Calculated properties

Task: estimate the r2SCAN+rVV10 result for the band of the bend of OH bonded to Si (mixed with the Si-O stretch of OH bonded to Si; motion of the slab's own bonds; the 3rd highest in wavenumber of 3 such; 3 modes per cell) on a-SiO2 surface at a coverage of 4.1 OH/nm² (computational cell 1.5 nm² in area) (remark: one small patch, and a learned potential made the glass; less sure, as it couples to atoms that were held).
Answer: share of the named motion in the band 59 %